Calculated properties

[ωB97M-V//r²SCAN+rVV10] 2×1-reconstructed Si(100) with both atoms of each dimer terminated by one H apiece, reaction SiH2I2 → SiH2I* + I* (opening one of the surface's Si-Si bonds), in-plane cell area 1.18 nm² (remark: r2SCAN+rVV10 missed its lab check on barriers): activation barrier (from the adsorbed state) = 2.08 eV, transition-state energy (relative to the separated reactants) = 1.57 eV
[rev-vdW-DF2//r²SCAN+rVV10] H-covered Si0.5Ge0.5(001)-2×1, strained to the lattice of Si (−2.0%), reaction Si3H8(g) + H* → SiH3* + Si2H6(g) (exchange with a surface group; the molecule's Si atom gives one of its own H atoms to the leaving group, and takes the surface's) at a surface Si atom, 2.36 nm² cell (remark: not checked against measurements; a higher saddle may lie on the way; one random arrangement of the alloy): activation barrier (from the adsorbed state) = 1.83 eV, transition-state energy (relative to the separated reactants) = 1.39 eV, reverse barrier (from the adsorbed products) = 1.85 eV, overall barrier (largest rise from any state to a later one, desorption included) = 1.83 eV
[optB88-vdW//r²SCAN+rVV10] amorphous HfO2 surface with an OH density of 6.7 nm⁻², reaction HfCl4 → HfCl3* + Cl*, in-plane cell area 1.19 nm² (remark: r2SCAN+rVV10 missed its lab check on barriers; one patch of a glass that a learned potential made): activation barrier (from the adsorbed state) = 0.59 eV, transition-state energy (relative to the separated reactants) = -2.00 eV
[ωB97M-V//r²SCAN+rVV10 with a CCSD(T) cluster correction] amorphous SiO2 with 4.1 OH per nm², etch step (*O)2SiF(OH) + HF(g) + H2O(g) → (*O)SiF2(OH) + *OH + H2O(g) (HF breaking the Si-O back bond, with H2O as the proton's relay), at a site where one Si atom starts bonded to F at 1.59, O at 1.59, O at 1.61, O at 1.63 Å, 1.45 nm² cell (remark: r2SCAN+rVV10 missed its lab check on barriers; one patch of a glass that a learned potential made; one site of one small amorphous model; the reference surface relaxed to a lower form; the surface is metastable, as it has a lower form): activation barrier (from an intermediate) = 0.30 eV, transition-state energy (relative to the separated reactants) = -0.71 eV, reverse barrier (from an intermediate) = 0.31 eV
[rev-vdW-DF2//r²SCAN+rVV10] anatase TiO2(001) ALD starting surface with 4.7 terminal hydroxyls (OH) per nm², reaction O-H* + O-TiCl3* → (O)2TiCl2* + HCl (later ligand exchange; following O-H* + TiCl4 → O-TiCl3* + HCl; the grafted Ti is bonded to one O and one OH of the surface), in-plane supercell area 1.28 nm² (remark: r2SCAN+rVV10 missed its lab check on barriers): activation barrier = 0.38 eV, reverse barrier (from the adsorbed products) = 0.34 eV, overall barrier (largest rise from any state to a later one, desorption included) = 0.38 eV
[r²SCAN+rVV10] Ge(001)-(2×1):H, reaction H* + H* → H2(g) (recombinative desorption; both atoms leave one Ge atom) with both atoms from the first of two neighbouring top atoms that aren't dimerised (GeH-H and GeH-H), in-plane supercell area 2.56 nm² (remark: this method missed its lab check on barriers): activation barrier = 1.66 eV, reverse barrier (from the adsorbed products) = 0.64 eV
[rev-vdW-DF2//r²SCAN+rVV10] bare Cu(111), reaction HBpin → B(pin)* + H* (HBpin = pinacolborane), 0.88 nm² cell (remark: r2SCAN+rVV10 missed its lab check on barriers): activation barrier (from the adsorbed state) = 0.51 eV, transition-state energy (relative to the separated reactants) = 0.04 eV
[ωB97M-V//r²SCAN+rVV10] a-Si3N4 with 4.3 NH2/nm² and 4.3 NH/nm², reaction N-H* + Hf(MeCp)2Me2 → N-Hf(MeCp)2Me* + CH4 (Hf(MeCp)2Me2 = dimethylbis(methylcyclopentadienyl)hafnium), in-plane cell area 2.33 nm² (remark: r2SCAN+rVV10 missed its lab check on barriers; its edge-sharing tetrahedra may be unusually reactive; one patch of a glass that a learned potential made; the slab has a lower form): activation barrier (from the adsorbed state) = 1.17 eV, transition-state energy (relative to the separated reactants) = 0.20 eV
[rev-vdW-DF2//r²SCAN+rVV10] TiN(100) (clean surface), reaction hexyne → C6H10* (in which its C bonds to the surface's N; hexyne = 3-hexyne), in-plane cell area 1.16 nm² (remark: r2SCAN+rVV10 missed its lab check on barriers): activation barrier (from the adsorbed state) = 0.82 eV, transition-state energy (relative to the separated reactants) = 0.07 eV
[r²SCAN+rVV10] fluorinated α-Al2O3(0001) with 10.2×10¹⁴ F/cm², ligand transfer F* + SiCl2(CH3)2 → Cl* + SiFCl(CH3)2, which hands Cl to a top Al atom (originally bonded to 2 O and 2 F), 1.37 nm² slab cell (remark: this method missed its lab check on barriers; the starting site has a lower form): activation barrier (from the adsorbed state) = 0.53 eV, transition-state energy (relative to the separated reactants) = -0.15 eV, reverse barrier (from the adsorbed products) = 0.59 eV, overall barrier (largest rise from any state to a later one, desorption included) = 0.53 eV
[rev-vdW-DF2//r²SCAN+rVV10] Mo(110) (clean surface), reaction [C5H7O2]* + Mo(C6H6)2 → [C5H7O2]Mo(C6H6)* + C6H6 at a full inhibitor layer of acetylacetone (enol) (bound by Hacac → C5H7O2* + ½ H2; 3.3 per nm²), less one molecule per cell,, in-plane cell area 1.54 nm² (remark: not checked against measurements; from a constrained structure, not a true saddle; the constraint may raise the top): activation barrier (from the adsorbed state) = 2.71 eV
[ωB97M-V//r²SCAN+rVV10] H-covered 4H-SiC(0001) with bilayer steps, apart from the reacting sites, reaction SiHCl(g) → SiHCl* (addition to dangling bonds; the Si atom bridges the two sites) at two neighbouring atoms of a step's edge (bare C and bare C), in-plane supercell area 2.62 nm² (remark: r2SCAN+rVV10 missed its lab check on barriers; a spin crossing wasn't calculated): activation barrier (from the adsorbed state) = 0.09 eV, transition-state energy (relative to the separated reactants) = -3.33 eV, reverse barrier = 0.37 eV